Computed values

When an O atom (bonded to 1 In and 2 Ga; 2.77 Å from the defect) at an O vacancy holding one H (charge -1; as H on metal; the missing O was bonded to 3 Ga; nearest metals Ga at 1.9 Å, Ga at 2.1 Å, Ga at 2.2 Å, Ga at 3.2 Å and Ga at 3.3 Å) in non-crystalline In-Ga oxide of metal composition In:Ga = 1:5 is calculated with LAK on r2SCAN geometries (remark: such values missed their lab check; a learned potential made the glass; metals trap two of the electrons, and in HSE06 such forms are almost never as stable as charge +1; the sign means little, as η is near 1), the nuclear quadrupole coupling constant C_Q of ¹⁷O is -4.53 MHz.

When strontium-doped HfO2, antipolar orthorhombic phase (Pbca), 6.25% of cation sites doped, 3.12% of oxygen sites vacant as compensation (0% biaxial strain relative to the polar phase's (001) plane, lowest-energy orientation for this phase, one Hf30Sr2O62 SQS cell) is calculated with HSE06 on r2SCAN+rVV10 geometries (remark: not checked against measurements), the total energy difference with respect to the Pca2_1 ferroelectric film is -28.0 meV per formula unit.

When Al-doped polar orthorhombic ZrO2 (Pca2₁) with Al on 12.5% of cation sites, compensating vacancies on 3.12% of O sites, and the dopants filling adjacent cation planes normal to b in turn (Zr28Al4O62 cell at its equilibrium lattice parameters) is calculated with HSE06 on r2SCAN+rVV10 geometries (remark: not checked against measurements; the polar phase is strongly distorted), the computed VBM–CBM gap (counting any defect levels) is 5.3 eV.

We ran LAK with a full core hole on r2SCAN geometries on an O atom (neighbours Zn at 1.93 Å (which has 3 O), Zn at 2.02 Å (4 O), In at 2.10 Å (5 O), In at 2.25 Å (6 O); 2.25 Å from the defect) at an O vacancy (charge +2; the missing O was bonded to 1 In and 3 Zn; nearest metals Zn at 1.9 Å, Zn at 2.1 Å, In at 2.6 Å, Zn at 2.9 Å and Ga at 3.3 Å) in amorphous InGaZnO4 generated with a cooling rate of 270 K/ps (convolved with a 1 eV broadening function, energies calibrated on the observed peak of ZnO) (remark: such values missed their lab check; a learned potential made the glass; includes a lasting rearrangement of the glass) and found that its photon energy at which the O K-edge absorption cross section first reaches 0.25 Mb is 531.88 eV, its O K-edge XAS centroid (528–548 eV) is 538.33 eV, its O K-edge XANES peak energy (peak 1 of 4) is 533.3 eV, its O K-edge absorption peak energy (2nd of 4 peaks) is 535.9 eV, its energy position of peak 3 of 4 in the O K-edge absorption spectrum is 537.3 eV and its energy of the 4th of 4 peaks in the oxygen K-edge X-ray absorption spectrum is 542.6 eV.

We ran LAK on r2SCAN geometries on an O atom (bonded to 3 In and 1 Zn; 2.31 Å from the defect) at an O vacancy holding two H (charge 0; as two H on metals; the missing O was bonded to 4 In; nearest metals In at 1.9 Å, In at 2.1 Å, In at 2.4 Å, In at 2.6 Å and In at 3.4 Å) in non-crystalline In-Zn oxide of metal composition In:Zn = 2:1 (remark: such values missed their lab check; a learned potential made the glass) and found that its nuclear quadrupole coupling constant C_Q of ¹⁷O is 3.00 MHz.

We ran optB88-vdW//rev-vdW-DF2 on the reaction cod* → cyclo[CH2CH2CHCHCH2CHCHCH]* + H* on Al/Cu-terminated η2-CuAl(001) (axes b < c < a) (cod: 1,5-cyclooctadiene) (remark: not checked against measurements) and found that its ΔE_rxn (species adsorbed separately) is 0.18 eV.

When the fragmentation of surface-bound SiI2N(C(CH3)(NCH(CH3)2))(CH(CH3)2) into the adsorbates N,N'-diisopropylacetamidinate and SiI2 on the cobalt/silicon-terminated (110) face of CoSi2 (iPr-amd: N,N'-diisopropylacetamidinate) is calculated with harmonic transition-state theory on rev-vdW-DF2 (remark: this method missed its lab check on barriers; further bonds break past the saddle), the base-10 logarithm of the forward reaction rate constant in s⁻¹ at 200 °C is 5.2, the base-10 logarithm of the forward reaction rate constant in s⁻¹ at 300 °C is 6.5 and the base-10 logarithm of the forward reaction rate constant in s⁻¹ at 400 °C is 7.3.

When the Zn_{Al}-Zn_{Al} complex in alpha-aluminum(III) oxide (charge +1, spin 3/2, about C1 symmetry, nucleus: O with 3 Al at 1.89 to 1.98 Å and 1 Zn at 2.09 Å, 2.57 Å from the atom with the most spin) is calculated with DD-PBE0 on HSE06 geometries (remark: the ground state is unsure), the ¹⁷O A_iso is -12.2 MHz, the ¹⁷O dipolar hyperfine coupling T (A∥ = a_iso + 2T) is -17.8 MHz, the ¹⁷O CQ is -5.79 MHz and the atomic spin population (Voronoi partitioning) is 0.322 electrons.

We ran B3LYP-D4/C-PCM with no outer waters on aqueous [Cu(C6H5O3)(H2O)] (distorted T-shaped, singlet, ligand bound by 1 carbonyl O and 1 phenolic O; ligand, in any protonation state: maltolate) and found that its largest harmonic vibrational wave number ν̃ is 3814 cm^-1.

When the recoil ejection of Si(OH) from the surface of amorphous SiO2 slab bearing 1.4 free OH groups per square nanometer (20.29 eV recoil of Si(OH) as a whole along the outward surface normal, 3 Si-O bonds to the surface, Si 1.05 Å below the highest atom, 1.45 nm² cell, 0 K, single trajectory, departing fragment = kicked atoms plus any ligands still attached, minus any atoms that broke away) is calculated with r2SCAN molecular dynamics (remark: a learned potential made the glass), the normal kinetic energy of the departing fragment at 5.77 fs is 18.07 eV, the normal kinetic energy of the departing fragment at 11.57 fs is 14.50 eV, the normal kinetic energy of the departing fragment at 18.46 fs is 10.20 eV, the normal kinetic energy of the departing fragment at 27.92 fs is 5.50 eV, the normal kinetic energy of the departing fragment at 39.55 fs is 2.64 eV and the normal kinetic energy of the departing fragment at 57.46 fs is 0.79 eV.

When Ta(NtBu)(NEt2)3 adsorbed on bare rutile TiO2(110) (coverage 0.65 per nm², intact) is calculated with r2SCAN+rVV10 (remark: at best metastable, as a reacted form is lower in r2SCAN+rVV10), the net Bader charge of the adsorbate is 0.16 e and the vacuum-level change caused by the adsorbate is -0.76 eV.

We ran PBE0-D3(BJ)/SMD//B3LYP-D4 with no outer waters on the aqueous conversion of [Bi(NO3)2(H2O)4]⁺ (distorted dodecahedral, singlet, ligand bound by 4 O) to [Bi(NO3)2(H2O)6]⁺ (dodecahedral, singlet, ligand bound by 2 O) (balanced by liquid water; ligand, in any protonation state: nitrate) (remark: not checked against measurements) and found that its ΔG°(25 °C) is 10.6 kJ/mol.